Simulation summary

DFT (r2SCAN) gives NaScSeS in R3m, No. 160 a gap slope with pressure of -35.8 meV/GPa, a calculated gap slope with log volume of 1.82 eV, a calculated least direct gap slope with log volume of 0.00 eV and a hydrostatic bulk modulus of 51.0 GPa. hybrid DFT (HSE06) gives C20H20N2O8 in P-1, No. 2 a calculated least direct gap of 4.66 eV and a calculated band gap with spin-orbit coupling of 4.57 eV. DFT (r2SCAN) gives YbGeF7 in P21, No. 4 a magnetisation of 0.10 T. r²SCAN+rVV10 predicts that Te in R-3m has a nearest neighbours (Te–Te) of 3.17 Å.